DFT results

YCoAl2 (Cmcm)
functional: HSE
atomic volume: 17.5 Å^3/atom

BaBr2Sr (No. 166)
functional: MACE-MPA-0 (machine-learned potential)
remark: doubtful: it relaxed to a cell whose proportions differ from the given one's by over 8%
modulus of rigidity (Hill average): 2.39 GPa
polycrystalline Young's modulus (Hill): 6.61 GPa
single-crystal elastic constant C11: 12.03 GPa
single-crystal elastic constant C12: 5.05 GPa
single-crystal elastic constant C13: 8.54 GPa
single-crystal elastic constant C33: 26.72 GPa

InTi3 (No. 139), +2% uniaxial strain along [001], other dimensions held
functional: rSCAN
N(E) within ~0.2 eV of EF: 0.831 states/eV per atom
mean magnitude of the group velocity on the Fermi surface: 2.694 10⁵ m/s

Ag2LaSn2 (No. 139)
functional: SevenNet-l3i5 (machine-learned potential)
remark: without LO-TO splitting
ω_max(Γ): 181 cm^-1